InP₀.₅₆₂₅As₀.₄₃₇₅/In₀.₆₂₅Al₀.₃₇₅As₀.₈₇₅P₀.₁₂₅ grown on InP(001) by HSE06+SOC => electron barrier from the first layer into the second 0.301 eV, hole barrier from the first layer into the second 0.062 eV, computed first layer's gap 0.896 eV, computed second layer's gap 1.259 eV
In0.8125Ga0.1875P/In0.4375Al0.5625As on InP(001) by HSE06+SOC => electron barrier from the first layer into the second 0.247 eV, hole barrier from the first layer into the second -0.087 eV, computed first layer's gap 1.368 eV, computed second layer's gap 1.528 eV
Al₀.₀₆₂₅In₀.₉₃₇₅As/In₀.₇₅Al₀.₂₅As₀.₄₃₇₅Sb₀.₅₆₂₅ grown on GaSb(001) by HSE06+SOC => electron barrier from the first layer into the second 0.541 eV, hole barrier from the first layer into the second -0.403 eV, computed first layer's gap 0.359 eV, computed second layer's gap 0.497 eV
β-Al₁.₅In₀.₂₅Ga₀.₂₅O₃/β-In₀.₅Al₁.₅O₃ grown on β-Ga₂O₃(001) by a dielectric-dependent hybrid+SOC => electron barrier from the first layer into the second -0.046 eV, computed first layer's gap 6.210 eV, computed second layer's gap 6.107 eV
Zn₀.₈₇₅Hg₀.₁₂₅Se/GaSb₀.₃₁₂₅As₀.₆₈₇₅ grown on GaAs(110) by HSE06+SOC (remark: this method failed a lab check: barrier for electrons) => electron barrier from the first layer into the second 0.267 eV
Al₀.₁₈₇₅In₀.₈₁₂₅As/GaSb grown on GaSb(001) by HSE06+SOC => electron barrier from the first layer into the second 0.659 eV, hole barrier from the first layer into the second -0.617 eV, computed first layer's gap 0.548 eV, computed second layer's gap 0.589 eV
MgSe/Al₀.₁₈₇₅Ga₀.₈₁₂₅As₀.₃₁₂₅Sb₀.₆₈₇₅ grown on InP(110) by HSE06+SOC (remark: this method failed a lab check: barrier for electrons) => electron barrier from the first layer into the second -0.081 eV
Mg₀.₁₈₇₅Cd₀.₈₁₂₅Se/GaSb grown on GaSb(110) by HSE06+SOC (remark: this method failed a lab check: barrier for electrons) => electron barrier from the first layer into the second 0.514 eV
β-Ga₀.₇₅Al₁.₂₅O₃/β-AlGaO₃ grown on β-Al₀.₇₅Ga₁.₂₅O₃(2̄01) by a dielectric-dependent hybrid+SOC => electron barrier from the first layer into the second -0.212 eV, computed first layer's gap 6.578 eV, computed second layer's gap 6.275 eV
GaSb/In₀.₄₃₇₅Al₀.₅₆₂₅P₀.₁₈₇₅Sb₀.₈₁₂₅ grown on GaSb(110) by HSE06+SOC => electron barrier from the first layer into the second 0.316 eV, hole barrier from the first layer into the second 0.258 eV, computed first layer's gap 0.593 eV, computed second layer's gap 1.167 eV
Ga₀.₃₇₅Al₀.₆₂₅N/Al₀.₉₃₇₅In₀.₀₆₂₅N grown on AlN(0001) by HSE06+SOC => electron barrier from the first layer into the second 0.173 eV, computed first layer's gap 4.692 eV, computed second layer's gap 4.974 eV
KNbO₃/LaSc₀.₇₅Al₀.₂₅O₃ grown on SrHfO₃(001) by a dielectric-dependent hybrid+SOC (remark: this method failed a lab check: barrier for electrons) => electron barrier from the first layer into the second 3.174 eV
InP₀.₇₅As₀.₂₅/InP grown on In₀.₈₁₂₅Ga₀.₁₈₇₅P(001) by HSE06+SOC => electron barrier from the first layer into the second 0.115 eV, hole barrier from the first layer into the second 0.182 eV, computed first layer's gap 1.109 eV, computed second layer's gap 1.406 eV
Ga₀.₈₇₅Al₀.₁₂₅N/Al₀.₈₁₂₅In₀.₁₈₇₅N grown on GaN(0001) by HSE06+SOC => electron barrier from the first layer into the second 0.158 eV, computed first layer's gap 3.466 eV, computed second layer's gap 3.668 eV
AlSb/MgTe₀.₅₆₂₅S₀.₄₃₇₅ grown on Al₀.₈₇₅Ga₀.₁₂₅Sb(110) by HSE06+SOC (remark: this method failed a lab check: barrier for electrons) => electron barrier from the first layer into the second -0.251 eV
Hg₀.₀₆₂₅Zn₀.₉₃₇₅S₀.₅Te₀.₅/Mg₀.₈₇₅Hg₀.₁₂₅S grown on GaAs(001) by HSE06+SOC => electron barrier from the first layer into the second -0.232 eV, hole barrier from the first layer into the second 1.713 eV, computed first layer's gap 1.935 eV, computed second layer's gap 3.415 eV
Si0.40625Ge0.59375/Si on Ge(001) by HSE06+SOC => electron barrier from the first layer into the second -0.527 eV, hole barrier from the first layer into the second 0.285 eV, computed first layer's gap 0.710 eV, computed second layer's gap 0.469 eV
In0.25Al0.0625Ga0.6875As/InP on InP(001) by HSE06+SOC => electron barrier from the first layer into the second 0.177 eV, hole barrier from the first layer into the second 0.485 eV, computed first layer's gap 0.722 eV, computed second layer's gap 1.384 eV
Ge₀.₁₅₆₂₅Si₀.₈₄₃₇₅/Sn₀.₀₃₁₂₅Si₀.₉₆₈₇₅ grown on Si₀.₇₅Ge₀.₂₅(110) by HSE06+SOC => electron barrier from the first layer into the second -0.046 eV, hole barrier from the first layer into the second 0.024 eV, computed first layer's gap 1.053 eV, computed second layer's gap 1.030 eV
β-Al0.5In0.25Ga1.25O3/β-In0.25Ga1.75O3 on β-Ga2O3(001) by a dielectric-dependent hybrid+SOC => electron barrier from the first layer into the second -0.324 eV, computed first layer's gap 5.159 eV, computed second layer's gap 4.863 eV
GaP₀.₅₆₂₅As₀.₄₃₇₅/In₀.₅₆₂₅Al₀.₄₃₇₅As₀.₁₈₇₅P₀.₈₁₂₅ grown on GaAs(001) by HSE06+SOC => electron barrier from the first layer into the second 0.013 eV, hole barrier from the first layer into the second 0.366 eV, computed first layer's gap 1.711 eV, computed second layer's gap 2.090 eV
β-In0.5Al0.5GaO3/β-In0.25Al0.75GaO3 grown on β-In0.25Al0.75GaO3(010) by a dielectric-dependent hybrid+SOC => electron barrier from the first layer into the second 0.636 eV, computed first layer's gap 4.700 eV, computed second layer's gap 5.548 eV
InAs0.0625P0.9375/In0.8125Al0.1875As0.25P0.75 on InP(001) by HSE06+SOC => electron barrier from the first layer into the second 0.158 eV, hole barrier from the first layer into the second -0.004 eV, computed first layer's gap 1.309 eV, computed second layer's gap 1.464 eV
CdTe₀.₁₂₅S₀.₈₇₅/Zn₀.₂₅Cd₀.₇₅S₀.₂₅Se₀.₇₅ grown on InP(001) by HSE06+SOC => electron barrier from the first layer into the second 0.069 eV, hole barrier from the first layer into the second -0.035 eV, computed first layer's gap 1.626 eV, computed second layer's gap 1.660 eV
Al₀.₅Ga₀.₅As₀.₄₃₇₅Sb₀.₅₆₂₅/Al₀.₈₁₂₅In₀.₁₈₇₅As grown on InP(001) by HSE06+SOC => electron barrier from the first layer into the second -0.273 eV, hole barrier from the first layer into the second 0.638 eV, computed first layer's gap 1.388 eV, computed second layer's gap 1.753 eV
ZnO/Zn₀.₇₅Cd₀.₂₅O grown on In₀.₃₁₂₅Ga₀.₆₈₇₅N(0001) by HSE06+SOC => electron barrier from the first layer into the second -0.479 eV, computed first layer's gap 2.476 eV, computed second layer's gap 1.896 eV
Zn₀.₆₈₇₅Cd₀.₃₁₂₅Se₀.₈₁₂₅Te₀.₁₈₇₅/Hg₀.₆₈₇₅Cd₀.₃₁₂₅S₀.₈₁₂₅Te₀.₁₈₇₅ grown on InP(001) by HSE06+SOC => electron barrier from the first layer into the second -1.118 eV, hole barrier from the first layer into the second -0.040 eV, computed first layer's gap 1.674 eV, computed second layer's gap 0.516 eV
Na₀.₅K₀.₅SbO₃/NaSb₀.₅Ta₀.₅O₃ grown on SrTiO₃(001) by a dielectric-dependent hybrid+SOC (remark: this method failed a lab check: barrier for electrons) => electron barrier from the first layer into the second 2.790 eV
β-Al1.5Ga0.5O3/β-Al0.75Ga1.25O3 on β-Al0.75Ga1.25O3(−201) by a dielectric-dependent hybrid+SOC => electron barrier from the first layer into the second -0.653 eV, computed first layer's gap 6.859 eV, computed second layer's gap 5.946 eV
Al₀.₃₇₅In₀.₆₂₅As/MgSe grown on Zn₀.₄₃₇₅Cd₀.₅₆₂₅Se(110) by HSE06+SOC (remark: this method failed a lab check: barrier for electrons) => electron barrier from the first layer into the second 0.597 eV
GaAs/In₀.₂₅Al₀.₇₅As₀.₁₂₅P₀.₈₇₅ grown on GaAs(001) by HSE06+SOC => electron barrier from the first layer into the second -0.065 eV, hole barrier from the first layer into the second 0.781 eV, computed first layer's gap 1.304 eV, computed second layer's gap 2.021 eV
AlAs/GaAs0.875P0.125 on GaAs(110) by HSE06+SOC => electron barrier from the first layer into the second -0.044 eV, hole barrier from the first layer into the second -0.538 eV, computed first layer's gap 1.969 eV, computed second layer's gap 1.387 eV